Calculations on a Zr atom (bonded to 6 O at 2.01 to 2.36 Å; 2.2 Å from the defect's centre; 3.7 Å into the orthorhombic Hf0.5Zr0.5O2 from the interface) at an O vacancy (charge 0; 1.8 Å into the orthorhombic Hf0.5Zr0.5O2 from the interface) in a stack of amorphous SiO₂ with an orthorhombic Hf₀.₅Zr₀.₅O₂(100) overlayer with HSE06 ΔSCF (remark: atoms' shifts narrowly missed their lab check; one small model of the interface; the alloy is an ordered stand-in) yield a core-level Zr 3d binding-energy shift (relative to the mean line inside the orthorhombic Hf0.5Zr0.5O2 without the defect) of -1.19 eV.

With HSE06 ΔSCF on r2SCAN geometries, we obtain for the complex formed by a germanium-on-zirconium substitution and a missing oxygen atom in m-zirconium(IV) oxide (charge +2, on the O site with 3 Zr at 2.05 to 2.16 Å, atom: Zr with 6 O at 2.03 to 2.24 Å, 2.2 Å from the defect) (remark: such values missed their lab check, which had only other elements) a Zr 3d core-level shift relative to the perfect crystal of 0.64 eV.

Calculations on W on Hf's site in HfZrO4 in Pc (polar orthorhombic phase, Hf and Zr in alternate (001) planes, charge +2, atom: Zr with 7 O at 2.12 to 2.26 Å, 3.7 Å from the defect) with r2SCAN ΔSCF (remark: such values missed their lab check, which had only other elements) yield a Zr 3d core-level shift relative to the perfect crystal of 0.43 eV, a Zr 3d initial-state CLS vs. defect-free bulk of 0.46 eV and a final-state relaxation contribution to the Zr 3d BE shift from the perfect-lattice value of -0.03 eV.

Calculations on a Zr atom (bonded to 7 O at 2.08 to 2.40 Å; 6.0 Å into the amorphous ZrO2 from the interface) in a stack of a-ZrO₂ on a-Al₂O₃ with HSE06 ΔSCF (remark: atoms' shifts narrowly missed their lab check; one small model of the interface) yield a Zr 3d chemical shift from the average binding energy in the bulk-like region of the amorphous ZrO₂ of -0.08 eV.

Calculations on hydrogen at an interstitial site in zircon (ZrSiO₄) (charge +1, atom: Zr with 8 O at 2.09 to 2.49 Å, 2.9 Å from the defect) with r2SCAN ΔSCF (remark: such values missed their lab check, which had only other elements) yield a Zr 3d core-level shift relative to the perfect crystal of 0.45 eV, a Zr 3d initial-state CLS vs. defect-free bulk of 0.44 eV and a final-state relaxation contribution to the Zr 3d BE shift from the perfect-lattice value of 0.01 eV.